CaLa2S4 in I-42d, I substituting for S, 1 in 16 by r2SCAN meta-GGA -> a 8.729 Å, unit-cell edge length c 8.889 Å, average distance from the impurity site to the 9 nearest atoms 3.284 Å, volume change per atom 2.596 %
MnTiP<sub>2</sub> in P-3m1 by DFT (PBE) -> a 3.399 Å, unit-cell edge length c 5.755 Å, ρ 4.750 g/cc, average nearest-neighbor distance ⟨d<sub>NN</sub>⟩ 2.399 Å, mean bond length at the Ti site for 6-fold coordination 2.508 Å
CdSnTe<sub>3</sub> in R3m by DFT (PBE) -> a 4.381 Å, unit-cell edge length c 27.63 Å, ρ 6.660 g/cc, average nearest-neighbor distance ⟨d<sub>NN</sub>⟩ 2.997 Å, minimum nearest-neighbour distance 2.907 Å
FePtNi<sub>4</sub> in P3m1, Li replacing Ni (Li<sub>Ni</sub>) (next to 9 Ni and 3 Pt), dopant: Li, 25% by DFT (PBEsol) -> a 2.571 Å, average distance from the impurity site to the 12 nearest atoms 2.584 Å, volume change per atom 1.703 %
AuCuSb in Pmm2 by DFT (PBEsol) -> a 4.051 Å, unit-cell parameter b 4.210 Å, unit-cell edge length c 6.441 Å
MgZn in P63/mmc by DFT (PBEsol) -> a 5.224 Å, unit-cell edge length c 8.864 Å
In2Ga3As5 in Cm, Cd substituting for In (site 2 of 2), 1 in 6 by r2SCAN meta-GGA -> a 7.134 Å, unit-cell parameter b 4.124 Å, unit-cell edge length c 17.11 Å, average distance from the impurity site to the 4 nearest atoms 2.590 Å, volume change per atom -0.398 %
WMo<sub>3</sub>Se<sub>2</sub>Te<sub>6</sub> in P3m1, Sb replacing W (Sb<sub>W</sub>), 1 out of 4 by rVV10 -> a 3.575 Å, unit-cell edge length c 27.84 Å, average distance from the impurity site to the 6 nearest atoms 2.903 Å, volume change per atom 1.917 %
RhIrO<sub>4</sub> in Cmmm by DFT (PBE) -> a 6.387 Å, unit-cell parameter b 6.447 Å, unit-cell edge length c 3.151 Å
Na<sub>2</sub>CdCl<sub>4</sub> in Pbam by DFT (PBEsol) -> a 6.984 Å, unit-cell parameter b 11.83 Å, unit-cell edge length c 3.919 Å, ρ 3.079 g/cc, average nearest-neighbor distance ⟨d<sub>NN</sub>⟩ 2.664 Å, mean bond length at the Cd site for 6-fold coordination 2.631 Å
CoNiSi<sub>4</sub> in P4/mmm by DFT (PBEsol) -> a 3.771 Å, unit-cell edge length c 5.332 Å
2H-molybdenum diselenide by PBE+D3(BJ) -> a 3.277 Å, unit-cell edge length c 12.73 Å; vs experimental value: a = 3.288, c = 12.92 Å (2H)